Simulation summary

Task: estimate the r2SCAN+U result for MnGe2O6 (P4_2/mnm).
Answer: ⟨V_Bader⟩(Mn) 6.6 Å³, ⟨V_Bader⟩(Ge) 6.0 Å³ and ⟨V_Bader⟩(O) 10.9 Å³

Q: What does r2SCAN+rVV10 give for C5H11NO2S (C2/c)?
A: The dNN(H–N) is 1.04 Å, the dNN(C–H) is 1.09 Å, the dNN(C–O) is 1.25 Å and the dNN(C–S) is 1.80 Å.